Calculated properties

MgSiN2(11-20) (No. 156), 6.2 Å thick film; GGA-PBEsol; mean NN distance: 1.763 Å; film thickness measured between the outermost atomic centers: 5.177 Å; minimum interatomic distance: 1.630 Å
Pt3Au2Cu (C2/m), (100) surface, 8.5 Å film; GGA-PBEsol; mean NN distance: 2.656 Å; film thickness measured between the outermost atomic centers: 7.106 Å; minimum interatomic distance: 2.626 Å
TiHfS2Se2 (No. 10), 2D sheet, thickness 1 layer; PBE+D3(BJ); mean NN distance: 2.499 Å; geometric thickness (center to center of the outermost atoms): 3.186 Å; lattice parameter a: 3.551 Å; lattice parameter b: 6.164 Å
HfGeTe4(1 1 0) (No. 36), 3.8 Å thick film; GGA-PBEsol; mean NN distance: 2.681 Å; film thickness measured between the outermost atomic centers: 4.277 Å; minimum interatomic distance: 2.594 Å
CuLiClBr(11-20) (No. 156), 11.6 Å thick film; GGA-PBEsol; mean NN distance: 2.307 Å; film thickness measured between the outermost atomic centers: 10.35 Å; minimum interatomic distance: 2.217 Å
InAs, film with its surfaces parallel to the (110) planes, thickness ~9 Å, Sb replacing the outermost As atoms; GGA-PBEsol; mean NN distance: 2.651 Å; geometric thickness (center to center of the outermost atoms): 7.558 Å; minimum distance d_min from a substitution site to any atom in the rest of the slab: 2.764 Å
NiAl5 (P2/m), (001) surface, 6.5 Å film; r²SCAN; mean NN distance: 2.647 Å; film thickness measured between the outermost atomic centers: 4.595 Å; minimum interatomic distance: 2.589 Å
2H-WSSe (P63mc), sheet, 1 layer; PBE+D3(BJ); mean NN distance: 2.455 Å; geometric thickness (center to center of the outermost atoms): 3.261 Å; lattice parameter a: 3.221 Å
WMoO6 (Pmn21), sheet, 2 layers; rev-vdW-DF2; mean NN distance: 1.788 Å; geometric thickness (center to center of the outermost atoms): 13.61 Å; mean interlayer distance: 7.226 Å
AlGaNP(11-20) (No. 156), 3.5 Å thick film; GGA-PBEsol; mean NN distance: 1.919 Å; film thickness measured between the outermost atomic centers: 2.752 Å; minimum interatomic distance: 1.788 Å
GaInAs2(11-20) (No. 156), 6.2 Å thick film; GGA-PBEsol; mean NN distance: 2.488 Å; film thickness measured between the outermost atomic centers: 4.759 Å; minimum interatomic distance: 2.416 Å
rock-salt MgO(1 1 0), 9.0 Å thick film; GGA-PBE; mean NN distance: 2.046 Å; film thickness measured between the outermost atomic centers: 7.421 Å; minimum interatomic distance: 2.015 Å
Pt2GeSi(1 0 0) (No. 31), 7.3 Å thick film; GGA-PBE; mean NN distance: 2.418 Å; film thickness measured between the outermost atomic centers: 5.935 Å; minimum interatomic distance: 2.355 Å
PbHgTi4C2(11-20) (No. 187), 4.7 Å thick film; GGA-PBEsol; mean NN distance: 2.247 Å; film thickness measured between the outermost atomic centers: 3.556 Å; minimum interatomic distance: 1.986 Å
delta′-NbN (P63/mmc), (10-10) surface, 10.2 Å film; r²SCAN; mean NN distance: 2.170 Å; film thickness measured between the outermost atomic centers: 9.060 Å; minimum interatomic distance: 2.136 Å
TaTiSiGe(0 1 0) (No. 8), 3.6 Å thick film; GGA-PBE; mean NN distance: 2.570 Å; film thickness measured between the outermost atomic centers: 2.173 Å; minimum interatomic distance: 2.555 Å
SrSnS3 (Pnma), (010) surface, 5.8 Å film; GGA-PBEsol; mean NN distance: 2.523 Å; film thickness measured between the outermost atomic centers: 6.548 Å; minimum interatomic distance: 2.340 Å
double perovskite TaYBa2O6(1 1 0) (No. 225), 8.9 Å thick film; r²SCAN; mean NN distance: 2.149 Å; film thickness measured between the outermost atomic centers: 8.508 Å; minimum interatomic distance: 1.859 Å
PdSeS(0 0 1) (No. 14), 5.7 Å thick film; GGA-PBEsol; mean NN distance: 2.241 Å; film thickness measured between the outermost atomic centers: 4.678 Å; minimum interatomic distance: 2.034 Å
Sn2Pb2Pd(1 0 0) (No. 13), 18.1 Å thick film; GGA-PBE; mean NN distance: 2.855 Å; film thickness measured between the outermost atomic centers: 15.06 Å; minimum interatomic distance: 2.784 Å
α-quartz GeO2(0001), 13.4 Å thick film; GGA-PBE; mean NN distance: 1.773 Å; film thickness measured between the outermost atomic centers: 10.91 Å; minimum interatomic distance: 1.764 Å
NiPtSi(1 0 0) (No. 119), 9.7 Å thick film; GGA-PBEsol; mean NN distance: 2.339 Å; film thickness measured between the outermost atomic centers: 7.878 Å; minimum interatomic distance: 2.292 Å
AuCu3 (R-3m), (11-20) surface, 5.4 Å film; GGA-PBEsol; mean NN distance: 2.456 Å; film thickness measured between the outermost atomic centers: 4.277 Å; minimum interatomic distance: 2.395 Å
YLaSb2(11-20) (No. 166), 9.0 Å thick film; GGA-PBE; mean NN distance: 3.075 Å; film thickness measured between the outermost atomic centers: 6.998 Å; minimum interatomic distance: 2.981 Å